Computed values

With r2SCAN, we obtain for a neutral vacancy on the Hf sublattice (next to 5 S and 1 Se) in a sheet of Hf3S3Se2Te (relative to the pure elements, supercell of 27 atoms) a formation energy of 6.87 eV.

With r2SCAN, we obtain for a neutral vacancy on the S sublattice (site 2 of 2) in Pb7S3Se4 [C2/m, no. 12] (relative to the pure elements, supercell of 28 atoms) a formation energy of 2.52 eV.

Calculations on a neutral Ar interstitial in MgZr2Al intermetallic [P4/mmm, no. 123] (relative to the pure elements, supercell of 36 atoms) with r2SCAN yield a formation energy of 5.61 eV.

With HSE06, we obtain for a neutral vacancy on the Sb sublattice in AgSbSe3 [C2/m, no. 12] (relative to the pure elements, supercell of 30 atoms) (remark: doubtful: it includes the strain energy of another functional's geometry) a formation energy of 1.99 eV.

Calculations on neutral antisite Ni on the Cl sublattice in KNiRhCl6 (potassium nickel rhodium chloride) [P312, no. 149] (relative to the pure elements, supercell of 27 atoms) with r2SCAN (remark: doubtful: it includes the strain energy of another functional's geometry) yield a formation energy of 4.01 eV.

With LDA, we obtain for a neutral vacancy on the Se sublattice (site 2 of 3) in Cd2Zn4S3Se3 [Pmm2, no. 25] (relative to the pure elements, supercell of 24 atoms) (remark: doubtful: it includes the strain energy of another functional's geometry) a formation energy of 3.84 eV.

Calculations on a neutral vacancy on the Pb sublattice (next to 3 Se and 3 Te) in Pb4SSeTe2 [R-3m, no. 166] (relative to the pure elements, supercell of 32 atoms) with MACE-MPA-0 (machine-learned potential) yield a formation energy of 1.41 eV.

Calculations on a neutral I self-interstitial in Sr4GeTeI2 [P2/m, no. 10] (relative to the pure elements, supercell of 32 atoms) with HSE06 (remark: doubtful: it includes the strain energy of another functional's geometry) yield a formation energy of -1.13 eV.

With OFR2, we obtain for neutral antisite Sb on the Al sublattice in InAlBSb3 [Imm2, no. 44] (relative to the pure elements, supercell of 30 atoms) (remark: doubtful: it includes the strain energy of another functional's geometry) a formation energy of 1.89 eV.

Calculations on a neutral V vacancy in VCo7 [Fm-3m] (32-atom cell, Co-rich) with r2SCAN+rVV10 (remark: doubtful) yield a formation energy of 1.52 eV.

Calculations on a neutral vacancy on the O sublattice (next to 1 In and 2 Ta) in indium tantalate [Cmmm, no. 65] (relative to the pure elements, supercell of 24 atoms) with HSE06 (remark: doubtful: it includes the strain energy of another functional's geometry) yield a formation energy of 4.70 eV.

Calculations on a neutral Ti self-interstitial in Ti6N (titanium nitride) [P-31m, no. 162] (supercell of 28 atoms, under nitrogen-rich conditions) with LDA (remark: doubtful: it includes the strain energy of another functional's geometry) yield a formation energy of 2.31 eV.

With r2SCAN, we obtain for a neutral vacancy on the Zn sublattice in RhNiZn2 intermetallic [Fm-3m, no. 225] (relative to the pure elements, supercell of 32 atoms) a formation energy of 2.66 eV.

Calculations on a neutral Ag vacancy in Ag2ZnSiTe4 [I-42m] (32-atom cell, from the pure elements) with PET-OMat-S (machine-learned potential) yield a formation energy of 0.21 eV.

Calculations on neutral antisite Ag on the Au sublattice (site 1 of 4) in Au7Ag3 intermetallic [P-1, no. 2] (supercell of 30 atoms, under silver-rich conditions) with HSE06 (remark: doubtful: it includes the strain energy of another functional's geometry) yield a formation energy of -0.12 eV.

With HSE06, we obtain for a neutral vacancy on the Cu sublattice (site 1 of 2) in Ag3Cu4 intermetallic [R3, no. 146] (supercell of 28 atoms, under silver-rich conditions) (remark: doubtful: it includes the strain energy of another functional's geometry) a formation energy of 0.95 eV.

With r2SCAN, we obtain for neutral antisite Co on the B sublattice (site 2 of 2) in MgScCo4B4 (magnesium scandium cobalt boride) [P4/mmm, no. 123] (relative to the pure elements, supercell of 40 atoms) a formation energy of 2.66 eV.

With r2SCAN, we obtain for a neutral vacancy on the Cd sublattice (site 1 of 3) in ordered Mg0.5Cd0.5Se [P3m1, no. 156] (relative to the pure elements, supercell of 48 atoms) (remark: doubtful) a formation energy of 3.96 eV.

With PBEsol, we obtain for a neutral vacancy on the P sublattice in ordered AlP0.2Sb0.8 [I-4, no. 82] (relative to the pure elements, supercell of 40 atoms) (remark: doubtful: the cell's symmetry or starting geometry may have kept it from a lower structure) a formation energy of 3.69 eV.

With HSE06, we obtain for a neutral vacancy on the Ge sublattice (site 2 of 2) in ordered Ge0.25Si0.75 [P31m, no. 157] (supercell of 72 atoms, under silicon-rich conditions) (remark: doubtful: it includes the strain energy of another functional's geometry) a formation energy of 4.20 eV.

With r2SCAN+D3(BJ)-ATM, we obtain for neutral antisite Sc on the Y sublattice (site 1 of 2) in Y2ScInN4 (yttrium scandium indium nitride) [Pmm2, no. 25] (relative to the pure elements, supercell of 32 atoms) a formation energy of -0.26 eV.

Calculations on a neutral vacancy on the Ge sublattice (site 3 of 6) in ordered Sn0.25Si0.25Ge0.5 [Pmm2, no. 25] (relative to the pure elements, supercell of 32 atoms) with PBEsol (remark: doubtful) yield a formation energy of 2.07 eV.

With PBEsol, we obtain for a neutral vacancy on the Sc sublattice in ScCrS3 (scandium chromium sulfide) [R-3, no. 148] (relative to the pure elements, supercell of 30 atoms) a formation energy of 5.81 eV.

With HSE06, we obtain for a neutral Al interstitial in ZnAl2Se4 [P-42m] (56-atom cell, from the pure elements) (remark: doubtful: it includes the strain energy of another functional's geometry) a formation energy of 3.46 eV.

Calculations on neutral antisite Al on the As sublattice (site 1 of 3) in Ga4Al2P3As3 [Pm, no. 6] (relative to the pure elements, supercell of 24 atoms) with r2SCAN+D3(BJ) (remark: doubtful: it includes the strain energy of another functional's geometry) yield a formation energy of 3.83 eV.

With PET-MAD-S 1.6+D3(BJ) (machine-learned potential), we obtain for a neutral Mg vacancy in MgCdZn2Te4 [I-4] (40-atom cell, from the pure elements) a formation energy of 3.33 eV.

Calculations on a neutral vacancy on the Ag sublattice (next to 10 Ag and 2 Cr) in CrAg7 intermetallic [Fm-3m, no. 225] (supercell of 32 atoms, under chromium-rich conditions) with HSE06 (remark: doubtful: it includes the strain energy of another functional's geometry) yield a formation energy of 0.92 eV.

Calculations on a neutral Ba self-interstitial in BaSrGa4O8 (barium strontium gallium oxide) [P-31m, no. 162] (relative to the pure elements, supercell of 42 atoms) with HSE06 (remark: doubtful: it includes the strain energy of another functional's geometry) yield a formation energy of 3.95 eV.

Calculations on a neutral S self-interstitial in Hf3S4Se2 [P31m, no. 157] (relative to the pure elements, supercell of 27 atoms) with rev-vdW-DF2 (remark: doubtful: it includes the strain energy of another functional's geometry) yield a formation energy of 1.32 eV.

With HSE06, we obtain for a neutral vacancy on the Te sublattice (site 1 of 4) in Ge3STe2 [P1, no. 1] (relative to the pure elements, supercell of 48 atoms) (remark: doubtful: it includes the strain energy of another functional's geometry) a formation energy of 0.95 eV.

With PET-OMat-S (machine-learned potential), we obtain for neutral antisite Hf on the Ga sublattice in Hf3Ti7Ga3Sb3 (hafnium titanium gallium antimonide) [P-62m, no. 189] (relative to the pure elements, supercell of 32 atoms) a formation energy of 2.22 eV.

With MS0, we obtain for a neutral vacancy on the Ta sublattice in Ti4TaN4 (titanium tantalum nitride) [I4/m, no. 87] (relative to the pure elements, supercell of 36 atoms) (remark: doubtful: it includes the strain energy of another functional's geometry) a formation energy of 1.79 eV.